DFT results

* ZnTe (zinc telluride) (F-43m, no. 216), Cl_Te at the Te core of the 30° Shockley partial dislocation, b = 1/6⟨112⟩, ξ ∥ ⟨110⟩, slip plane (111), lowest-energy core configuration found, one defect every 17.3 Å along the line: DFT (r2SCAN) nearest-neighbor distance of Cl in bulk, q = +1 2.60 angstrom, net charge on the chlorine atom from Löwdin population analysis, for the bulk defect with total charge +1 -0.66 e